Calculated properties

Calculations on the (1 1 0) facet of tetragonal V2RhPd2 (I4/mmm) (7.6 Å slab) with hybrid DFT (HSE06) yield a work function of 4.56 eV.
With DFT (r2SCAN), we obtain for Be2Ge2P3Sb (C2) a mean atomic volume of 19.2 Å³/atom.